DFT results

| crystal | space group | case | method | result |
|---|---|---|---|---|
| TaVCN | P3m1 | on the lattice of TaNbCN | PBEsol | average distance from each atom to its closest neighbor 2.042 Å; mean bond length between the V site and its 4 nearest neighbours 2.025 Å |
| MoP | P-6m2 | -1.5% uniaxial strain along [11-20], other dimensions held | PBEsol | average distance from each atom to its closest neighbor 2.426 Å; minimum distance from Mo to its nearest neighbors 2.426 Å; longest Mo–neighbour distance in the first coordination sphere 2.432 Å |